When a thin (10-10)-oriented layer of YPt2Ga (thickness ≈ 11 Å, indices referred to the ordered cell, Pd substituted for the outermost Pt) is calculated with WC, the vacuum work function is 3.23 eV. We ran HSE06 on a thin (010)-oriented layer of LaNi2Zn5 (film thickness ~7 Å, plane indexed on the ordered lattice) and found that its vacuum work function is 3.78 eV.